{"compound": "CoTiGe", "space_group": "P-62m", "system": "+3.6% (0001) biaxial strain", "method": "DFT-r2SCAN", "remark": "doubtful: the cells may be in different spin or electronic states, so their differences needn't come from the stated change", "net spin moment [μB per atom]": 0.5}